{"compound": "monoclinic Rb₂TeBrCl₃I₂", "space_group": "Cm", "method": "AM05", "remark": "doubtful", "conduction-band effective mass [m₀]": 0.64}
{"compound": "Rb2KRhCl6", "space_group": "P-3m1", "method": "mTASK", "remark": "doubtful", "conduction-band effective mass [m₀]": 2.52}
{"compound": "monoclinic ordered CsNa₀.₅Li₀.₅GeF₆", "space_group": "C2", "method": "r2SCAN meta-GGA", "conduction-band effective mass [m₀]": 0.64}
{"compound": "hexagonal InAl₂P₂As", "space_group": "P6₃mc", "method": "r2SCAN meta-GGA", "conduction-band effective mass [m₀]": 0.32}
{"compound": "tetragonal AgBiF₄", "space_group": "I4₁md", "method": "GGA-PBEsol", "conduction-band effective mass [m₀]": 2.07}
{"compound": "rhombohedral ordered Sn₀.₅Ge₀.₅Se₀.₅Te₀.₅", "space_group": "R3m", "method": "GGA-PBEsol", "remark": "doubtful: the gap is so narrow that the bands may be inverted", "conduction-band effective mass [m₀]": 0.13}
{"compound": "monoclinic ordered Sr₀.₅Ca₁.₅Cd₂P₃", "space_group": "Cm", "method": "GGA-PBEsol", "conduction-band effective mass [m₀]": 0.24}
{"compound": "orthorhombic K₂TlAgH₄", "space_group": "Imm2", "method": "HSE06 hybrid DFT", "conduction-band effective mass [m₀]": 0.47}
{"compound": "rhombohedral FrKI₂", "space_group": "R3̄m", "method": "mBEEF", "conduction-band effective mass [m₀]": 0.37}
{"compound": "monoclinic RbPt₂Se₂S", "space_group": "C2/m", "method": "r2SCAN meta-GGA", "conduction-band effective mass [m₀]": 0.41}
{"compound": "orthorhombic Ag₂AlF₅", "space_group": "Immm", "method": "AM05", "conduction-band effective mass [m₀]": 0.53}
{"compound": "monoclinic ordered Cs₀.₈₇₅Na₀.₁₂₅Te", "space_group": "Cm", "method": "GGA-PBEsol", "conduction-band effective mass [m₀]": 0.76}
{"compound": "monoclinic Ga₅AlP₄As₂", "space_group": "Cm", "method": "HISS+SOC", "remark": "doubtful", "conduction-band effective mass [m₀]": 0.32}
{"compound": "orthorhombic ZnIn₂Se₂S₂", "space_group": "Cmm2", "method": "v2-sregTM", "conduction-band effective mass [m₀]": 0.18}
{"compound": "tetragonal Mg₄VO₅", "space_group": "I4/m", "method": "r2SCAN+D3(BJ)-ATM", "remark": "not the ground state", "conduction-band effective mass [m₀]": 0.37}
{"compound": "monoclinic PbSn₃SeS₃", "space_group": "Cm", "method": "DFT-LDA", "conduction-band effective mass [m₀]": 0.19}
{"compound": "trigonal HgGaTeI", "space_group": "P3m1", "system": "ultrathin sheet, 2 layers", "method": "HSE06+D3", "conduction-band effective mass [m₀]": 0.13}
{"compound": "monoclinic YBi₂Cu₃O₆", "space_group": "C2/m", "method": "GGA-PBEsol", "conduction-band effective mass [m₀]": 1.71}
{"compound": "monoclinic ordered Ga₀.₇₅Al₀.₂₅P₀.₅Sb₀.₃₇₅As₀.₁₂₅", "space_group": "Cm", "method": "r2SCAN meta-GGA", "conduction-band effective mass [m₀]": 0.17}
{"compound": "scheelite-type SrCrO₄", "method": "r2SCAN+rVV10", "conduction-band effective mass [m₀]": 2.12}
{"compound": "tetragonal ordered Rb₀.₈K₀.₂I", "space_group": "I4/mmm", "method": "r2SCAN meta-GGA", "conduction-band effective mass [m₀]": 0.35}
{"compound": "triclinic ordered MgZr₀.₇₅Ti₀.₂₅O₃", "space_group": "P1̄", "method": "r2SCAN meta-GGA", "remark": "doubtful", "conduction-band effective mass [m₀]": 1.36}
{"compound": "monoclinic SnSSe", "space_group": "C2/m", "system": "ultrathin sheet, 2 layers", "method": "rVV10", "remark": "doubtful", "conduction-band effective mass [m₀]": 0.37}
{"compound": "monoclinic Y₂NBr₃", "space_group": "C2/m", "method": "r2SCAN meta-GGA", "conduction-band effective mass [m₀]": 1.36}